{"formula": "Ni2BiTe", "sg": "No. 57", "xc": "r²SCAN", "interband ε2 (3 eV)": 14, "interband ε2 (5 eV)": 7.1}
{"formula": "Sr3Zn2In2Ge4", "sg": "No. 164", "xc": "r²SCAN", "field gradient Vzz (Zn) [×10²¹ V/m²]": 10.3, "field gradient's asymmetry (Zn)": 0.00, "quadrupole coupling size (Zn) [MHz]": 30.5, "highest NQR line (Zn) [MHz]": 9.15, "field gradient Vzz (In) [×10²¹ V/m²]": 6.71, "field gradient's asymmetry (In)": 0.00}
{"formula": "LaNiCuGa2", "sg": "No. 129", "xc": "r²SCAN", "permittivity at 633 nm (ε1)": -6.3, "permittivity at 633 nm (ε2)": 16}
{"formula": "TaAg2Au8", "sg": "No. 71", "xc": "r²SCAN", "mean Bader charge (Ta) [e]": 1.71, "mean Bader charge (Ag) [e]": 0.25, "mean Bader charge (Au) [e]": -0.28}
{"formula": "Sr2PtIn", "sg": "No. 38", "xc": "r²SCAN", "mean Bader charge (Sr) [e]": 1.31, "mean Bader charge (Pt) [e]": -1.80, "mean Bader charge (In) [e]": -0.83}
{"formula": "Ti2NbFe", "sg": "No. 123", "xc": "r²SCAN", "width of hyperbolic range [eV]": 0.00, "mean interband ε2 from 800 to 2500 nm": 48}
{"formula": "Li4ZrTiO6", "sg": "No. 5", "xc": "r²SCAN", "field gradient Vzz (Zr) [×10²¹ V/m²]": 4.52, "field gradient's asymmetry (Zr)": 0.19, "quadrupole coupling size (Zr) [MHz]": 19.2, "highest NQR line (Zr) [MHz]": 5.73, "field gradient Vzz (Ti) [×10²¹ V/m²]": -0.48, "field gradient's asymmetry (Ti)": 0.32}
{"formula": "LaPdAgIn", "sg": "No. 160", "xc": "r²SCAN", "states at the Fermi level per eV per atom of its element (La 5d)": 1.38, "states at the Fermi level per eV per atom of its element (La 4f)": 0.12, "states at the Fermi level per eV per atom of its element (Pd 4d)": 0.41, "states at the Fermi level per eV per atom of its element (Ag 4d)": 0.092, "states at the Fermi level per eV per atom of its element (In 5s)": 0.031, "states at the Fermi level per eV per atom of its element (In 5p)": 1.37}
{"formula": "CaZnSi2N4", "sg": "No. 82", "xc": "r²SCAN", "distance to the next valence band [eV]": 0.31}
{"formula": "Rh2TiGa", "sg": "I4/mmm", "xc": "r²SCAN", "bulk modulus [GPa]": 218}
{"formula": "Cr4PuS8", "sg": "No. 166", "xc": "r²SCAN", "site moments (Pu) [μB]": 4.37}
{"formula": "Sc2MoInC", "sg": "No. 123", "xc": "r²SCAN", "states at the Fermi level per eV per atom of its element (Sc 3d)": 0.36, "states at the Fermi level per eV per atom of its element (Mo 4d)": 1.23, "states at the Fermi level per eV per atom of its element (In 5s)": 0.014, "states at the Fermi level per eV per atom of its element (In 5p)": 0.098, "states at the Fermi level per eV per atom of its element (C 2p)": 0.064}
{"formula": "Pd6In2Sb", "sg": "No. 189", "xc": "r²SCAN", "states at the Fermi level per eV per atom of its element (Pd 4d)": 0.23, "states at the Fermi level per eV per atom of its element (In 5s)": 0.11, "states at the Fermi level per eV per atom of its element (In 5p)": 0.32, "states at the Fermi level per eV per atom of its element (Sb 5s)": 0.077, "states at the Fermi level per eV per atom of its element (Sb 5p)": 0.47}
{"formula": "ZrFePt2", "sg": "No. 139", "xc": "r²SCAN", "absorption of a small sphere in water (400 to 700 nm) [μm²/μm³]": 11, "absorption of a small sphere in water (700 to 1350 nm) [μm²/μm³]": 4.3}
{"formula": "BaNdNpO6", "sg": "No. 163", "xc": "r2SCAN shifted to the HSE06 gap", "remark": "4f levels left out", "onset of direct absorption at 1 per μm [eV]": 3.35, "calculated onset above band gap [eV]": 0.14, "onset of direct absorption at 10 per μm [eV]": 4.27, "direct absorption at 589 nm [per μm]": 0.00, "efficiency of an ideal solar cell 0.5 μm thick by direct absorption [%]": 1.7}
{"formula": "CsCmW2O8", "sg": "No. 15", "xc": "r²SCAN", "mean Bader charge (Cs) [e]": 0.88, "mean Bader charge (Cm) [e]": 2.25, "mean Bader charge (W) [e]": 3.07, "mean Bader charge (O) [e]": -1.16}
{"formula": "Sc2Pd4InSn", "sg": "R-3m", "xc": "r²SCAN", "bulk modulus [GPa]": 135}
{"formula": "CsTlSc2S4", "sg": "No. 187", "xc": "r²SCAN", "mean Bader charge (Cs) [e]": 0.78, "mean Bader charge (Tl) [e]": 0.62, "mean Bader charge (Sc) [e]": 1.89, "mean Bader charge (S) [e]": -1.30}
{"formula": "CrRh2Pd", "sg": "No. 166", "xc": "r²SCAN", "interband ε2 (0.5 eV)": 153, "interband ε2 (0.75 eV)": 83, "interband ε2 (1 eV)": 60, "interband ε2 (1.25 eV)": 51, "interband ε2 (1.5 eV)": 39, "interband ε2 (2 eV)": 29}
{"formula": "Ca2PaIr2", "sg": "No. 15", "xc": "r²SCAN", "states at Fermi level with spin-orbit coupling [per eV per atom]": 0.43}
{"formula": "C27H20Br2O3", "sg": "No. 1", "xc": "HSE06", "calculated band gap [eV]": 3.65}
{"formula": "Nb10Ge6N", "sg": "No. 162", "xc": "r²SCAN", "colour CIELAB (L*)": 79, "colour CIELAB (a*)": 1, "colour CIELAB (b*)": 6, "colour CIELAB (C*)": 6}
{"formula": "Sc3Co", "sg": "P212121", "xc": "r²SCAN", "states at the Fermi level per eV per atom of its element (Sc 3d)": 0.87, "states at the Fermi level per eV per atom of its element (Co 3d)": 0.36}
{"formula": "Fe4Rh", "sg": "No. 87", "xc": "r²SCAN", "interband ε2 (0.5 eV)": 39, "interband ε2 (0.75 eV)": 37, "interband ε2 (1 eV)": 36, "interband ε2 (1.25 eV)": 29, "interband ε2 (1.5 eV)": 25, "interband ε2 (2 eV)": 22}